DFT results

When trigonal Zr$_{2}$Y$_{2}$Na$_{2}$N$_{5}$ (P$\bar{3}$m1, no. 164) is calculated with r2SCAN+rVV10, the volume per atom is 15.2 Å³/atom.